{"formula": "O-vacancy defect near the interface of an amorphous Y2O3 film on amorphous SiO2", "case": "layer: amorphous Y2O3, distance from interface 1: 3.7 Å, bonded atoms: 3 Y", "xc": "hybrid DFT (HSE06)", "remark": "one site in one model; a lower structure may be missing; this method missed its lab check; includes rebonding", "Franck–Condon (vertical) transition level from charge +2 to +1, above E_v of a-Y2O3 [eV]": 4.97, "lattice relaxation energy following the vertical +2 → +1 transition [eV]": 1.31, "Franck–Condon (vertical) transition level from charge +1 to +2, above E_v of a-Y2O3 [eV]": 2.22, "lattice relaxation energy following the vertical +1 → +2 transition [eV]": 1.44, "configuration coordinate displacement ΔQ for the +2/+1 transition [amu^½ Å]": 10.7}